Computed values

[DFT-PBEsol] cubic IrAl (space group Pm-3m), nitrogen atoms inserted at random interstitial positions, 2.8 defects/100 lattice sites, MLIP-chosen starting site (remark: the interstitials may not be on their most stable site; many interstitials left their starting site): closest N···N contact = 2.49 Å, d_min(N–Al) = 1.83 Å, d_min(N–Ir) = 1.97 Å, closest Al···Al contact = 2.78 Å, d_min(Al–Ir) = 2.38 Å, closest Ir···Ir contact = 2.71 Å
[DFT-PBEsol] cubic ZrN (space group Fm-3m), randomly located nitrogen vacancy defects (V_N), concentration 12% on the nitrogen sublattice, 5.8 per 100 sites overall: closest N···N contact = 3.19 Å, d_min(N–Zr) = 2.19 Å, closest Zr···Zr contact = 3.08 Å
[DFT-PBEsol] cubic TiN (space group Fm-3m), randomly located nitrogen vacancy defects (V_N), concentration 6% on the nitrogen sublattice, 2.9 per 100 sites overall: closest N···N contact = 2.94 Å, d_min(N–Ti) = 2.01 Å, closest Ti···Ti contact = 2.86 Å
[DFT-PBEsol] W2N (space group I41/amd), randomly placed N vacancies, 6.2 per 100 lattice sites, or 19% of the N sites: closest N···N contact = 2.76 Å, d_min(N–W) = 2.06 Å, closest W···W contact = 2.63 Å